CoCp2 adsorbed on amorphous SiO2 with 4.1 Si-CH3 per nm² (undissociated, 0.69 molecules/nm²) was studied in ωB97M-V//r2SCAN+rVV10 (remark: not checked against measurements; one small patch, and a learned potential made the glass), where its energy of adsorption, negative when adsorption is favorable equals -0.57 eV.

adsorbed CO on tetragonal MoSi₂(112) (Si termination, Si precoverage 15.7 nm⁻²) (cell cross-section 1.65 nm^2) was studied in RPBE//rev-vdW-DF2 (remark: the same calculation in rev-vdW-DF2 missed its lab check on clean surfaces; the surface itself rearranges; the layer rearranges into a lower form than its reference; the search may have missed a lower arrangement of the layer; the layer is metastable), where its E_ad (negative = bound) equals -0.64 eV.

Within rev-vdW-DF2//r2SCAN+rVV10, HCl adsorbed on the clean β-Si₃N₄(101̄0) surface (undissociated, 0.76 molecules/nm²) (remark: not checked against measurements; at best metastable, as a reacted form is lower in r2SCAN+rVV10) is found to have an energy of adsorption, negative when adsorption is favorable of -0.60 eV.

the MoO₂Cl/Mo(321) adsorption system was studied in rev-vdW-DF2 (remark: this method missed its lab check), where its E_ad (negative = bound) equals -6.69 eV and its formation energy taking Mo(s), HCl(g), H₂O(g) and H₂(g) as the reference states equals -4.92 eV.

SiCl₄ adsorbed on the Co/Si-terminated CoSi₂(110) surface was studied in rev-vdW-DF2 (remark: this method missed its lab check), where its E_ad (negative = bound) equals -0.42 eV and its ΔE_f (vs. HCl(g), SiH₄(g), H₂(g)) equals -3.58 eV.

Within rev-vdW-DF2, the H₂ adsorbate on Ir(111) precovered with ethylcyclopentadienyl at an areal density of 1.2 nm⁻² (cell cross-section 1.61 nm^2) (remark: this method missed its lab check on clean surfaces) is found to have an E_ad (negative = bound) of -0.09 eV.

Within HSE06-D3//r2SCAN+rVV10, BF₃ adsorbed on silicon (100)-(2×1) terminated with one Cl per dimer atom (undissociated, 0.85 molecules/nm²) (remark: not checked against measurements) is found to have an energy of adsorption, negative when adsorption is favorable of -0.14 eV.

InMe3 adsorbed on amorphous Si2N2O with 1.7 NH2, 3.4 OH and 3.4 NH per nm² (undissociated, 0.85 molecules/nm²) was studied in RPBE-D3//r2SCAN+rVV10 (remark: not checked against measurements; one small patch, and a learned potential made the glass; the surface is metastable, as it has a lower form), where its energy of adsorption, negative when adsorption is favorable equals -0.81 eV.

Ru(cymene)(chd) adsorbed on Ru(10-15) (chd: 1,3-cyclohexadiene, cymene: p-cymene) was studied in r2SCAN+rVV10//rev-vdW-DF2 (remark: the same calculation in rev-vdW-DF2 missed its lab check), where its E_ad (negative = bound) equals -6.40 eV and its formation energy relative to Ru(s), CH₄(g) and H₂(g) equals 11.47 eV.

MgCp2 adsorbed on fluorinated β-Ga2O3(010), with 2.9 terminal F and 8.7 bridging F per nm² (coverage 0.73 per nm², intact) was studied in RPBE-D3//r2SCAN+rVV10 (remark: not checked against measurements; partly dissociated, with a bond stretched by over 18%; the surface is metastable, as it has a lower form; a bond of the surface opens), where its energy of adsorption, negative when adsorption is favorable equals -2.75 eV.

Within vdW-DF2, C₂H₂ adsorbed on the clean NiAl(110) surface (undissociated, 1.08 molecules/nm²) (remark: the same calculation in r2SCAN+rVV10 missed its lab check) is found to have an energy of adsorption, negative when adsorption is favorable of -1.19 eV.

NF₃(ads) on bare α-phase Al₂O₃(0001) (undissociated, 0.73 molecules/nm²) was studied in rev-vdW-DF2//r2SCAN+rVV10 (remark: not checked against measurements; at best metastable, as a reacted form is lower in r2SCAN+rVV10), where its energy of adsorption, negative when adsorption is favorable equals -0.46 eV.

GeH₄ adsorbed on germanium (100)-(2×1) terminated with one Cl per dimer atom (undissociated, 0.78 molecules/nm²) was studied in r2SCAN+rVV10 (remark: not checked against measurements), where its energy of adsorption, negative when adsorption is favorable equals -0.14 eV.

Within optB88-vdW//rev-vdW-DF2, the CF₄/W(110) adsorption system (remark: the same calculation in rev-vdW-DF2 missed its lab check) is found to have an E_ad (negative = bound) of -0.20 eV and a ΔE_f (vs. HF(g), CH₄(g), H₂(g)) of 2.25 eV.

HCOOH adsorbed on fluorinated wurtzite ZnO(10-10), with 11.9 F per nm² (coverage 0.75 per nm², intact) was studied in rev-vdW-DF2//r2SCAN+rVV10 (remark: not checked against measurements; the surface is metastable, as it has a lower form; at best metastable, as a reacted form is lower in r2SCAN+rVV10), where its energy of adsorption, negative when adsorption is favorable equals -0.94 eV.

adsorbed CHF₃ on rutile TiO₂(110) after fluorination to 5.2 terminal plus 5.2 bridging F per nm² (undissociated, 0.87 molecules/nm²) was studied in rev-vdW-DF2//r2SCAN+rVV10 (remark: not checked against measurements; depends on the slab's thickness; the surface is metastable, as it has a lower form), where its energy of adsorption, negative when adsorption is favorable equals -0.18 eV.

TiCl₄ adsorbate on the clean (111) surface of gold (undissociated, 0.86 molecules/nm²) was studied in rev-vdW-DF2 (remark: the same calculation in r2SCAN+rVV10 missed its lab check; the real surface's reconstruction is left out), where its energy of adsorption, negative when adsorption is favorable equals -0.49 eV.

the cyclic fragment cyclo[C(CH₃)(SiH₃)CHCHCHCH] on the Si-terminated PtSi(011) slab (cell axes b < a < c) was studied in r2SCAN+rVV10//rev-vdW-DF2 (remark: the same calculation in rev-vdW-DF2 missed its lab check), where its E_ad (negative = bound) equals -2.19 eV and its ΔE_f (vs. CH₄(g), SiH₄(g), H₂(g)) equals 5.28 eV.

PH₃ adsorbate on the clean (100) surface of copper (undissociated, 0.99 molecules/nm²) was studied in vdW-DF2 (remark: the same calculation in r2SCAN+rVV10 missed its lab check), where its energy of adsorption, negative when adsorption is favorable equals -0.53 eV.

Within r2SCAN+rVV10//rev-vdW-DF2, TiBr₄ adsorbed on the Al-terminated Al₃Ti(110) surface (remark: the same calculation in rev-vdW-DF2 missed its lab check; may include the slab's own magnetism; the program warned about an electronic state) is found to have an E_ad (negative = bound) of -2.47 eV and a formation energy relative to Ti(s), HBr(g) and H₂(g) of -7.64 eV.

Within rev-vdW-DF2//r2SCAN+rVV10, AlCl₃ adsorbate on a clean amorphous HfO₂ substrate (undissociated, 0.84 molecules/nm²) (remark: not checked against measurements; one small patch, and a learned potential made the glass; counts from the monomer, though the vapour can be largely dimers) is found to have an energy of adsorption, negative when adsorption is favorable of -3.28 eV.

Within RPBE-D3//r2SCAN+rVV10, CoCp2 adsorbed on hydroxylated rutile SnO2(110), with 4.7 terminal OH and 4.7 bridging OH per nm² (undissociated, 0.78 molecules/nm²) (remark: not checked against measurements; a self-trapped state could be lower; the gap nearly closes, so it's sensitive to the cell and method; depends on the slab's thickness) is found to have an energy of adsorption, negative when adsorption is favorable of -1.57 eV.

Within RPBE-D3//r2SCAN+rVV10, EtOH adsorbed on hydroxylated bixbyite In2O3(111), with 3.4 bridging OH per nm² (coverage 0.56 per nm², intact) (remark: not checked against measurements) is found to have an energy of adsorption, negative when adsorption is favorable of -0.99 eV.

H₂O adsorbate on the clean (0001) surface of cobalt (undissociated, 1.19 molecules/nm²) was studied in vdW-DF2 (remark: the same calculation in r2SCAN+rVV10 missed its lab check), where its energy of adsorption, negative when adsorption is favorable equals -0.30 eV.

MoOCl3 adsorbed on Si-terminated Mo3Si(110) was studied in rev-vdW-DF2 (remark: this method missed its lab check), where its E_ad (negative = bound) equals -3.24 eV and its formation energy taking Mo(s), HCl(g), H₂O(g) and H₂(g) as the reference states equals -3.66 eV.

Within r2SCAN+rVV10 in VASP, MoCl₅ on TiN(111) with θ(O) = 1 ML in the next N lattice positions and θ(H) = 1/3 ML on top of the O (undissociated, 1.08 molecules/nm²) (remark: not checked against measurements; an idealized termination; a bond of the surface opens) is found to have an energy of adsorption, negative when adsorption is favorable of -2.32 eV.

Si₃H₈ adsorbed on the Si/Ti-terminated Ti₅Si₃(0001) surface was studied in rev-vdW-DF2 (remark: this method missed its lab check; the program warned about an electronic state), where its E_ad (negative = bound) equals -2.64 eV and its formation energy relative to SiH₄(g) and H₂(g) equals -2.48 eV.

SiI4 adsorbed on Si-terminated ZrSi2(021) (axes c < a < b) was studied in optB88-vdW//rev-vdW-DF2 (remark: the same calculation in rev-vdW-DF2 missed its lab check; some starts fell apart, so it may be short-lived), where its E_ad (negative = bound) equals -1.65 eV and its ΔE_f (vs. HI(g), SiH₄(g), H₂(g)) equals -4.39 eV.

Within rev-vdW-DF2, the Si-terminated C49-TiSi₂(021) slab (cell edges a < c < b) with adsorbed SiHF₃ (remark: this method missed its lab check) is found to have an E_ad (negative = bound) of -0.21 eV and a ΔE_f (vs. HF(g), SiH₄(g), H₂(g)) of -4.12 eV.

TaBr₄ adsorbed on (101̄1)-oriented ε-TaN terminated by nitrogen atoms was studied in rev-vdW-DF2 (remark: this method missed its lab check; some starts fell apart, so it may be short-lived), where its E_ad (negative = bound) equals -5.45 eV and its formation energy relative to Ta(s), HBr(g) and H₂(g) equals -7.77 eV.

Within r2SCAN+rVV10//rev-vdW-DF2, CpH adsorbed on Mo/N-terminated β-Mo2N(001) (remark: the same calculation in rev-vdW-DF2 missed its lab check) is found to have an E_ad (negative = bound) of -2.99 eV and a formation energy relative to CH₄(g) and H₂(g) of 3.77 eV.

Within rev-vdW-DF2//r2SCAN+rVV10, trimethyl(pyrrolidino)silane adsorbed on Si0.5Ge0.5(100)-(2×1), with one H on each dimer atom (undissociated, 0.82 molecules/nm²) (remark: not checked against measurements; one random arrangement of the alloy) is found to have an energy of adsorption, negative when adsorption is favorable of -0.53 eV.